monoclinic ZrO2 (space group #14), (Al(Zr) + Ta(Zr)) complex, charge -1, spin 1/2, about C1 symmetry, nucleus: Zr with 7 O at 2.04 to 2.28 Å, 3.4 Å from the atom with the most spin by hybrid DFT (HSE06) (remark: hardly checked against measurements for such a metal; the isotropic part is numerically unsure by about 3 MHz; the isotropic part lacks core polarization) => a_iso(⁹¹Zr) -13.7 MHz
HfO2 (space group Pca21), N on O's site next to Zr on Hf's site, charge 0, spin 1/2, on the O site with 3 Hf at a mean 2.10 Å, about C1 symmetry, nucleus: Zr with 6 O at 2.04 to 2.24 Å and 1 N at 2.19 Å, part of the defect, 2.19 Å from the atom with the most spin by hybrid DFT (HSE06) (remark: the isotropic part is numerically unsure by about 3 MHz; the electron may be partly the host's own; the isotropic part lacks core polarization) => a_iso(⁹¹Zr) 9.10 MHz
ordered Hf0.5Zr0.5O2 (space group #7), point defect S(O), polar orthorhombic phase, Hf and Zr in alternate (001) planes, charge -1, spin 1/2, on the O site with 1 Hf and 2 Zr at a mean 2.11 Å, about C1 symmetry, nucleus: Zr with 7 O at 2.01 to 2.34 Å, 3.83 Å from the atom with the most spin by hybrid DFT (HSE06) (remark: hardly checked against measurements for such a metal; much of the isotropic part may be the PAW potential's error; the isotropic part is numerically unsure by about 3 MHz; the orbital term is left out, and may be large; the isotropic part lacks core polarization) => a_iso(⁹¹Zr) 5.05 MHz
zircon-type ZrSiO4, (P(Si) + V(Zr)) complex, charge 0, spin 1/2, about C1 symmetry, nucleus: Zr with 8 O at 2.12 to 2.28 Å, 4.22 Å from the atom with the most spin by DD-PBE0 on HSE06 geometries (remark: this charge is never the stable one; the isotropic part is numerically unsure by about 3 MHz; the isotropic part lacks core polarization) => a_iso(⁹¹Zr) 0.76 MHz